First-principles data

| Formula | Symmetry | System | Functional | Remark | Result |
|---|---|---|---|---|---|
| Si(001)-2×1 with all other surface sites capped by H | - | band of the rock of SiH2 bonded to two Si (one mode per cell) at the reacting site before the step Cl* + H* → HCl(g) (with one atom from each of two neighbouring top atoms that aren't dimerised (SiH-Cl and SiH-H); each site atom also has an outer H), 2.4 nm² cell | DFT (PBEsol) | less sure, as it couples to atoms that were held | harm. freq. 364 1/cm |
| β-Si₃N₄ | - | (Hf_{Si} + B_{Si}) complex, charge 0, C1 but nearly Cs symmetry, local vibrational mode: the 3rd highest of 3, mostly of atoms other than the defect's B, in a phonon gap | HSE06 at r²SCAN's lattice | its lab check passed, but had no case like this; may lie within the host's longitudinal optical band | harm. freq. 760 1/cm |
| hydroxylated α-Al₂O₃(0001) surface with 15.3 bridging OH groups per nm² | - | band of the bend of OH bonded to two Al (mixed with the rock of CH3 bonded to Si; the 2nd highest in wavenumber of 3 such; 2 modes per cell) at the reacting site after the step O-H* + SiMe3Cl → O-SiMe3* + HCl, 1.4 nm² cell | rev-vdW-DF2 | such values missed their lab check in r2SCAN+rVV10; the product may have lower forms | intensity-weighted average harmonic wavenumber 834 1/cm |
| Ge(110) slab with H atoms on the remaining surface sites | - | band of the antisymmetric stretch of H bonded to Ge and Si (one mode per cell) at the reacting site after the step SiH3* → SiH* + H2(g) (at two bonded surface atoms (Ge-SiH3 and Ge-H)), 1.4 nm² cell | DFT (PBEsol) | the product may have lower forms | harm. freq. 1301 1/cm |
| beta-Ga₂O₃ | - | point defect P_{Ga}, charge +2, at a 4-fold site of Ga, Cs symmetry, local vibrational mode: the 3rd highest of 4 | DFT (r2SCAN) | its lab check passed, but had no case like this | harm. freq. 960 1/cm; harmonic frequency ω with an O atom 1.55 Å away from the defect's P labeled as ¹⁸O instead of ¹⁶O 947 1/cm |
| low quartz (SiO₂) | - | (N_{O} + B_{Si}) complex, charge +1, C1 symmetry, local vibrational mode: the highest of 3 | HSE06 at r²SCAN's lattice | its lab check passed, but had no case like this | harm. freq. 1535 1/cm |
| wurtzite GaN | P6₃mc, no. 186 | (Hᵢ + B_{Ga}) complex, charge +1, Cs symmetry, local vibrational mode: the 3rd highest of 13 | RPBE at r²SCAN's lattice | - | harm. freq. 952 1/cm |
| sinoite (Si₂N₂O) | - | (Hᵢ + C_{N}) complex, charge 0, C1 symmetry, local vibrational mode: the only one, mainly a stretch of C-H | HSE06 at r²SCAN's lattice | - | harm. freq. 3011 1/cm |
| m-ZrO₂ | - | (C_{O} + Al_{Zr}) complex, charge +3, at a 3-fold site of O, C1 symmetry, local vibrational mode: the highest of 3, mainly a stretch of O-C | RPBE at r²SCAN's lattice | its lab check passed, but had no case like this | harm. freq. 1447 1/cm |
| monoclinic HfO₂ | P2₁/c, no. 14 | (Cuᵢ + Si_{Hf}) complex, charge +3, C1 symmetry, local vibrational mode: the only one, mainly a stretch of O-Si | HSE06 at r²SCAN's lattice | its lab check passed, but had no case like this; may lie within the host's longitudinal optical band | harm. freq. 877 1/cm |